DFT results

When a surface Al atom (bonded to 6 O; 0.7 Å below the adsorbate-free surface's top heavy atom) beside reacted SiH3Cl (split into SiH3 (on O) and Cl (on Al)) on bare α-Al2O3(0001) (coverage 0.73 per nm²) is calculated with r2SCAN ΔSCF on r2SCAN+rVV10 geometries (remark: its lab check passed, but had no case like this; other products may be lower), the XPS chemical shift of Al 2p3/2 from the substrate component is 0.06 eV, the initial-state Al 2p3/2 chemical shift referenced to the substrate signal is -0.08 eV and the final-state contribution to the Al 2p3/2 core-level shift relative to the substrate peak is 0.14 eV.

We ran r2SCAN ΔSCF on r2SCAN+rVV10 geometries on an Al atom (bonded to 3 C, and to N of the surface) of intact adsorbed AlMe3 on AlN(0001) with its top Al layer fully capped by NH2 and NH3 in a 3:1 ratio (coverage 1.00 per nm²) (remark: its lab check passed, but had no case like this; the slab has an unscreened polarization field; the slab's own field lowers the top's lines by roughly 0.55 eV against the substrate's) and found that its XPS chemical shift of Al 2p3/2 from the substrate component is -1.15 eV and its initial-state Al 2p3/2 chemical shift referenced to the substrate signal is -1.58 eV.

We ran r2SCAN ΔSCF on r2SCAN+rVV10 geometries on an Al atom (bonded to 3 Cl, and to N of the surface) of intact adsorbed AlCl3 on (0001) surface of β-Si3N4 with NH2 and NH coverages of 6.0 and 6.0 nm⁻² (coverage 0.67 per nm²) (remark: not checked against measurements) and found that its Al 2p3/2 binding energy shift relative to Al bonded to 3 Cl in gas-phase AlCl3 is -3.71 eV, its ΔBE_initial(Al 2p3/2) vs. Al bonded to 3 Cl in AlCl3(g) is -2.56 eV and its screening term in ΔE_B(Al 2p3/2) relative to Al bound to 3 Cl in AlCl3(g) is -1.15 eV.

When an Al atom (bonded to H and N, and to 2 Ni of the surface) of intact adsorbed AlH3(NMe3) on bare NiAl(110) surface (coverage 1.08 per nm²) is calculated with r2SCAN ΔSCF on r2SCAN+rVV10 geometries (remark: not checked against measurements), the core-level Al 2p3/2 binding-energy shift (relative to Al bonded to 3 H and N in gaseous AlH3(NMe3), after adding the adsorbate-free surface's work function) is -0.41 eV, the initial-state part of the Al 2p3/2 shift (relative to Al bonded to 3 H and N in gaseous AlH3(NMe3), after adding the adsorbate-free surface's work function) is 2.44 eV and the final-state (screening) part of the Al 2p3/2 shift (relative to Al bonded to 3 H and N in gaseous AlH3(NMe3), after adding the adsorbate-free surface's work function) is -2.85 eV.

When a surface Al atom (bonded to 6 Ru and 3 Al, and to Cl of the adsorbate; level with the adsorbate-free surface's top heavy atom; one of 2 alike) beside reacted Cl2 (split into 2 × Cl (on Al and Ru)) on bare RuAl(110) (coverage 1.00 per nm²) is calculated with r2SCAN ΔSCF on r2SCAN+rVV10 geometries (remark: its lab check passed, but had no case like this; other products may be lower), the XPS chemical shift of Al 2p3/2 from the substrate component is 0.70 eV, the initial-state Al 2p3/2 chemical shift referenced to the substrate signal is 0.83 eV and the final-state contribution to the Al 2p3/2 core-level shift relative to the substrate peak is -0.13 eV.

When an Al atom (in C4H10AlO4; bonded to O and C, and to 2 O of the surface) of the adsorbed product of the step O-AlMe(OiPr)* + O3 → O-Al(OiPr)(CH2-OOOH)* (earlier: AlMe2(OiPr) monomer binds at O-H and loses Me as CH4) on (101) surface of α-cristobalite SiO2 with a single-silanol density of 4.9 nm⁻² (coverage 0.61 per nm²) is calculated with r2SCAN ΔSCF on r2SCAN+rVV10 geometries (remark: not checked against measurements; the product may have lower forms), the ΔBE(Al 2p3/2) vs. Al bonded to O and 2 C in AlMe2(OiPr) gas is 0.27 eV, the initial-state part of the Al 2p3/2 shift (relative to Al bonded to O and 2 C in gaseous AlMe2(OiPr)) is 0.93 eV and the final-state (screening) part of the Al 2p3/2 shift (relative to Al bonded to O and 2 C in gaseous AlMe2(OiPr)) is -0.66 eV.

When an Al atom (bonded to 2 C, and to O and Ru of the surface) of intact adsorbed AlHMe2 on Ru(0001) surface with a 1/4 ML p(2×2) oxygen adlayer in hcp hollow sites (coverage 0.99 per nm²) is calculated with RPBE ΔSCF on r2SCAN+rVV10 geometries (remark: not checked against measurements; partly dissociated, with a bond stretched by over 18%; at best metastable, as a reacted form is lower), the core-level Al 2p3/2 binding-energy shift (relative to Al bonded to H and 2 C in gaseous AlHMe2, after adding the adsorbate-free surface's work function) is -2.07 eV.

We ran r2SCAN ΔSCF on r2SCAN+rVV10 geometries on an Al atom (bonded to 3 C, and to Si and 2 Ti of the surface) of intact adsorbed AlMe3 on bare C54-phase TiSi2(001) (coverage 0.64 per nm²) (remark: not checked against measurements; the thin slab distorts; the surface is metastable, as it has a lower form; a bond of the surface opens) and found that its core-level Al 2p3/2 binding-energy shift (relative to Al bonded to 3 C in gaseous AlMe3, after adding the adsorbate-free surface's work function) is -2.06 eV, its initial-state part of the Al 2p3/2 shift (relative to Al bonded to 3 C in gaseous AlMe3, after adding the adsorbate-free surface's work function) is 1.07 eV and its final-state (screening) part of the Al 2p3/2 shift (relative to Al bonded to 3 C in gaseous AlMe3, after adding the adsorbate-free surface's work function) is -3.13 eV.